Simulation summary

Compound	System	Theory	Remark	Result
HCl* on Si-terminated tetragonal MoSi2(112) with O* preadsorbed at 14.5 nm⁻²	simulation cell of 1.24 nm² in the surface plane	RPBE//rev-vdW-DF2	the same calculation in rev-vdW-DF2 missed its lab check on clean surfaces; the surface itself rearranges; the layer has a lower arrangement that the search missed; may include a further rebuilding of the surface	E_ad (negative = bound) 0.03 eV; E_ads − E_ads(clean surface), positive if weaker 0.02 eV
AlOF (amorphous)	reaction Al* + 3 F* + 3 HNMe2(g) → Al vacancy + Al(NMe2)3(g) + 3 HF(g) at a top Al atom (originally bonded to 4 F and 2 O), with surface reconstruction, 1.39 nm² surface cell	HSE06-D3(BJ)//r2SCAN+rVV10	r2SCAN+rVV10 missed its lab check on which materials etch; one site of one small amorphous model	ΔE_overall per atom removed 8.26 eV